DFT results

gaseous AsMe2(tBu), name: (tert-butyl)dimethylarsine; ωB97M-V without VV10//ωB97X-D3(BJ); dipole moment: 0.93 D
second TS of F⁻-induced Si–O bond scission in aqueous Si(OSiH3)F2-OSiH3 (a molecular model of SiO2), 6 further explicit waters, etchant at 1 mol/L, associative path; at this point: Si-O forms; B3LYP-D4/C-PCM; d(Si–O) for the bond to the leaving group: 1.655 Å; magnitude of the imaginary vibrational frequency: 53 cm⁻¹; internuclear distance of the nascent Si–O bond: 2.869 Å; entering group–reaction centre–leaving group angle: 177 degrees
AlSb, Au_Al center; DFT-HSE06 (remark: this charge state isn't settled); r_min(Au–Sb), charge state q = +1: 2.65 Å; Au dopant offset from the lattice site at q = +1: 0.11 Å
AlN(10-10) with each topmost Al capped by one NH2 and each topmost N by one H, etch step *Al + *NH2 + HF(g) + NH3(g) → *Al-F + NH3(g) + NH3(g) (HF turning NH2 into NH3, with NH3 as the proton's relay), simulation box with 0.93 nm² in-plane area; HSE06-D3(BJ)//r2SCAN+rVV10 (remark: not checked against measurements; a barrierless path may exist; a higher saddle may lie on the way; the saddle covers only a later part of the step); E_act (measured from the beginning of the reaction pathway): 0.44 eV; TS energy relative to isolated reactants: -0.93 eV
GaN, nearest-neighbor Sn_Ga–H_i pair, total spin moment of 0 μB in the +2 charge state and 1 μB in the +1 charge state, with a metastable structure in the +2 charge state; HISS (remark: one charge is never the lowest (negative U); the pair isn't bound at some charges; one vibration describes it poorly; such barriers missed their lab check, and real ones can be far lower); classical thermal barrier for hole capture from the 1D configuration-coordinate model, starting charge state +1: 1.23 eV
α-cristobalite SiO2(101) with 4.9 single silanols per nm², reaction O-WCl5* + NH3 → O-WCl4(NH2)* + HCl (co-reactant's ligand exchange; following O-H* + WCl6 → O-WCl5* + HCl; the grafted W is bonded to one O of the surface), 1.63 nm² cell; HSE06-D3(BJ)//r2SCAN+rVV10 (remark: r2SCAN+rVV10 missed its lab check on barriers); activation energy E_a measured from the adsorbed state: 1.09 eV; TS energy relative to isolated reactants: 0.42 eV; reverse activation energy relative to the adsorbed products: 0.81 eV
interstitial O near the interfaces of the ZrO2/SiO2/Si(001) structure, d = 0.9 Å into a-SiO2 from interface #1, Si(001) (upper face)/SiO2, CN = 2 (to Si) for q = +1, CN = 2 (to Si) for q = -2; DFT-HSE06 (remark: one site in one model; the defect moves or rebonds away from this site; its depth differs with its charge); net spin magnetic moment in charge state -2: 0.00 μB; distance from the O atom to its nearest bonded neighbor, Si, in the -2 charge state: 1.585 Å; IAO charge on the oxygen atom (q = -2): -0.92 e
Fe on Ga's site with added H near the interface of SiO2 on the polar faces of GaN, interface 1 (SiO2 on Ga-polar GaN(0001)), 3.2 Å into the GaN; DFT-HSE06 (remark: one site in one model; its depth differs with its charge; not checked against measurements); energy gained by binding H, relative to interstitial H 4.8 Å into GaN, for E_F at the GaN valence-band edge: 0.63 eV; binding energy (positive if bound) relative to interstitial H 4.8 Å into the GaN, Fermi level at mid-gap of GaN: 1.14 eV; energy gained by moving H from an interstitial site 4.8 Å into GaN to the bound site, E_F at the conduction-band edge of GaN: 1.20 eV
Ru(0001), with a quarter layer of O in hcp hollows (2×2), band of the symmetric Ru-F stretch of F bonded to two Ru (one mode per cell) at the reacting site after the step WF6 → WF5* + F*, 1.0 nm² cell; rev-vdW-DF2 (remark: such values missed their lab check in r2SCAN+rVV10; the product may have lower forms); harmonic frequency ω: 402 cm⁻¹
heavily Sb-doped α-Ga2O3 (R-3c), [Sb] = 6.5×10²⁰ cm⁻³ (1.56% of Ga sites), periodic charge-neutral doping, pristine r2SCAN lattice constants, SOC not included; LAK on r2SCAN geometries (remark: not checked against measurements); doped-to-undoped conduction band velocity ratio at the filling level for one electron per dopant, corrected for supercell band folding: 0.95; unfolded CB spectral weight at E_F assuming 1 e⁻ per dopant: 91 %; Sb contribution to the conduction band at the energy reached by filling it with one electron per dopant: 1.4 %; conduction-band character from the original atom on the dopant site before substitution, at the one-electron-per-dopant Fermi level: 0.9 %
formation of SiCl2SiCl3* and Cl* from Si2Cl6* on the Ni/Si-terminated NiSi(111) slab with CH2CHCH2 preadsorbed at a surface density of 1.7 nm⁻², slab area 1.16 × 10⁻¹⁴ cm² per cell; harmonic transition-state theory on RPBE//rev-vdW-DF2 (remark: may be too fast, as any rise to the separated fragments isn't counted); log10 γ (reaction probability per gas-phase collision with the surface, no blocking by the layer, 300 °C): -18.7
gaseous HfCl2(NH3), name: amminedichlorohafnium; B2GP-PLYP-D3(BJ)//ωB97X-D3(BJ) (remark: not checked against measurements); adiabatic electron affinity (anion is a weakly bound complex of fragments): 0.70 eV; vertical detachment energy of the anion (weakly bound fragments): 1.64 eV